According to r2SCAN, an O atom (bonded to 1 Ga and 2 Zn; to 1 Ga and 3 Zn without the defect; 2.71 Å from the defect) at an O vacancy (charge +2; the missing O was bonded to 1 Ga and 2 Zn; nearest metals Zn at 2.2 Å, Zn at 2.3 Å, Ga at 2.7 Å, Ga at 3.1 Å and Zn at 3.3 Å) in Ga-Zn-O in the amorphous phase (Ga:Zn at. ratio 1:5) (remark: such values missed their lab check; a learned potential made the glass; includes a lasting rearrangement of the glass) has a ¹⁷O QCC (C_Q) of 4.72 MHz and a quadrupolar asymmetry parameter ηQ of 0.58. At the LAK on r2SCAN geometries level, an O atom (bonded to 3 Ga; 3.12 Å from the defect) at an O vacancy with one H 3.4 Å away (charge +1; as H on metal; the missing O was bonded to 1 In and 3 Ga; the metals nearest to the vacant site are Ga at 1.8 Å, Ga at 2.0 Å, Ga at 2.2 Å, In at 2.7 Å and Ga at 3.3 Å) in In-Ga-O in the amorphous phase (In:Ga at. ratio 1:2) (remark: such values missed their lab check; a learned potential made the glass) shows a ¹⁷O QCC (C_Q) of 5.05 MHz. According to r2SCAN, an O atom (bonded to 4 Zn; 2.79 Å from the defect) at interstitial H (charge -1; as H on metal; nearest metals In at 1.8 Å, Zn at 2.7 Å, In at 2.8 Å, Zn at 2.9 Å and Zn at 2.9 Å) in In-Zn-O in the amorphous phase (In:Zn at. ratio 1:5) (remark: such values missed their lab check; a learned potential made the glass; usually not the lowest form at this charge; includes a lasting rearrangement of the glass) has a ¹⁷O QCC (C_Q) of -2.22 MHz and a quadrupolar asymmetry parameter ηQ of 0.35. At the r2SCAN level, an O atom (bonded to 2 In and 2 Zn at 1.98 to 2.36 Å) in amorphous In-Zn oxide (In:Zn = 1:2) (defect-free, quenched sample 7) (remark: such values missed their lab check; a learned potential made the glass) shows a ¹⁷O QCC (C_Q) of 2.86 MHz and a quadrupolar asymmetry parameter ηQ of 0.37. At the r2SCAN level, an O atom (bonded to 3 Ga and 1 Zn; 2.94 Å from the defect) at interstitial H (charge +1; as a hydroxyl; nearest metals Ga at 2.4 Å, Zn at 2.5 Å, Zn at 2.5 Å, Ga at 2.6 Å and Ga at 2.8 Å) in Ga-Zn-O in the amorphous phase (Ga:Zn at. ratio 5:1) (remark: such values missed their lab check; a learned potential made the glass) shows a ¹⁷O QCC (C_Q) of -3.00 MHz and a quadrupolar asymmetry parameter ηQ of 0.65. According to LAK on r2SCAN geometries, an O atom (bonded to 2 In and 1 Ga; 3.10 Å from the defect) at an O vacancy holding one H (charge -1; as H on metal; the missing O was bonded to 2 In and 1 Ga; nearest metals Ga at 1.5 Å, In at 1.8 Å, In at 2.3 Å, Ga at 3.0 Å and Ga at 3.3 Å) in In-Ga-O in the amorphous phase (In:Ga at. ratio 1:1) (remark: such values missed their lab check; a learned potential made the glass; it may ionize in a larger cell; metals trap two of the electrons, and in HSE06 such forms are almost never as stable as charge +1) has a ¹⁷O QCC (C_Q) of 5.08 MHz. According to r2SCAN, an O atom (bonded to 3 Ga; 3.84 Å from the defect) at interstitial H (charge -1; as H on metal; nearest metals Ga at 1.5 Å, Ga at 2.6 Å, Ga at 2.6 Å, Ga at 2.7 Å and Ga at 3.4 Å) in Ga2O3 with an amorphous structure (remark: such values missed their lab check; a learned potential made the glass; usually not the lowest form at this charge) has a ¹⁷O QCC (C_Q) of 5.83 MHz and a quadrupolar asymmetry parameter ηQ of 0.54. According to r2SCAN, an O atom (bonded to 2 In and 2 Zn; 3.29 Å from the defect) at interstitial H (charge +1; as a hydroxyl; nearest metals Zn at 2.3 Å, Zn at 2.5 Å, Zn at 2.5 Å, Zn at 2.6 Å and Ga at 2.8 Å) in In-Ga-Zn oxide (amorphous, 2:1:3 metal atomic ratio) (remark: such values missed their lab check; a learned potential made the glass) has a ¹⁷O QCC (C_Q) of -2.57 MHz and a quadrupolar asymmetry parameter ηQ of 0.85. At the LAK on r2SCAN geometries level, an O atom (bonded to 3 In and 1 Ga; 2.58 Å from the defect) at an O vacancy holding one H (charge +1; as H on metal; the missing O was bonded to 2 In and 1 Ga; nearest metals Ga at 1.9 Å, In at 2.1 Å, In at 2.4 Å, Ga at 3.0 Å and In at 3.1 Å) in amorphous In-Ga oxide (In:Ga = 2:1) (remark: such values missed their lab check; a learned potential made the glass) shows a ¹⁷O QCC (C_Q) of 1.62 MHz. According to LAK on r2SCAN geometries, an O atom (bonded to 3 Ga; 2.68 Å from the defect) (the higher in coupling of 2 such) at an O vacancy holding two H (charge 0; as two H on metals; the missing O was bonded to 3 Ga; nearest metals Ga at 1.9 Å, Ga at 2.0 Å, Ga at 2.1 Å, Ga at 3.7 Å and Ga at 3.9 Å) in In-Ga-O in the amorphous phase (In:Ga at. ratio 1:5) (remark: such values missed their lab check; a learned potential made the glass) has a ¹⁷O QCC (C_Q) of 4.85 MHz. At the r2SCAN level, an O atom (bonded to 5 In; to 4 In without the defect; 3.02 Å from the defect) at an O vacancy holding one H (charge -1; as H on metal; the missing O was bonded to 3 In and 1 Ga; nearest metals Ga at 1.7 Å, In at 1.9 Å, In at 2.4 Å, In at 2.5 Å and In at 3.6 Å) in In-Ga-O in the amorphous phase (In:Ga at. ratio 3:1) (remark: such values missed their lab check; a learned potential made the glass; it may ionize in a larger cell; metals trap two of the electrons, and in HSE06 such forms are almost never as stable as charge +1) shows a ¹⁷O QCC (C_Q) of 2.19 MHz and a quadrupolar asymmetry parameter ηQ of 0.87. According to LAK on r2SCAN geometries, an O atom (bonded to 1 In and 2 Ga; 3.51 Å from the defect) at an O vacancy (charge 0; the missing O was bonded to 1 In and 2 Ga; nearest metals Ga at 1.7 Å, Ga at 1.8 Å, In at 2.6 Å, In at 3.2 Å and Zn at 3.5 Å) in In-Ga-Zn oxide (amorphous, 2:3:1 metal atomic ratio) (remark: such values missed their lab check; a learned potential made the glass) has a ¹⁷O QCC (C_Q) of 4.37 MHz. At the HSE06 on r2SCAN geometries level, an O atom (bonded to 1 Ga and 3 Zn at 1.89 to 2.29 Å) in Ga-Zn-O in the amorphous phase (Ga:Zn at. ratio 1:2) (undefected host, quenched structure no. 4) (remark: such values missed their lab check; a learned potential made the glass) shows a ¹⁷O QCC (C_Q) of 2.96 MHz. According to r2SCAN, an O atom (bonded to 2 In and 2 Zn at 1.99 to 2.21 Å) in In-Zn-O in the amorphous phase (In:Zn at. ratio 1:3) (undefected host, quenched structure no. 6) (remark: such values missed their lab check; a learned potential made the glass) has a ¹⁷O QCC (C_Q) of 3.49 MHz and a quadrupolar asymmetry parameter ηQ of 0.85. At the LAK on r2SCAN geometries level, an O atom (bonded to 1 In, 1 Ga and 1 Zn; 2.85 Å from the defect) at an O vacancy holding two H (charge +2; as one H on metal and a hydroxyl; the missing O was bonded to 2 In, 1 Ga and 1 Zn; nearest metals Zn at 2.0 Å, In at 2.2 Å, In at 2.3 Å, Ga at 2.5 Å and In at 3.4 Å) in In-Ga-Zn oxide (amorphous, 1:2:1 metal atomic ratio) (remark: such values missed their lab check; a learned potential made the glass) shows a ¹⁷O QCC (C_Q) of 5.06 MHz. At the HSE06 on r2SCAN geometries level, an O atom (bonded to 3 In and 1 Zn; 3.05 Å from the defect) at an O vacancy with one H 2.2 Å away (charge -1; as H on metal; the missing O was bonded to 2 In and 1 Zn; the metals nearest to the vacant site are In at 1.6 Å, Zn at 1.7 Å, In at 2.4 Å, Ga at 3.3 Å and In at 3.5 Å) in In-Ga-Zn oxide (amorphous, 3:1:1 metal atomic ratio) (remark: such values missed their lab check; a learned potential made the glass; it may ionize in a larger cell; metals trap two of the electrons, and in HSE06 such forms are almost never as stable as charge +1) shows a ¹⁷O QCC (C_Q) of -3.62 MHz.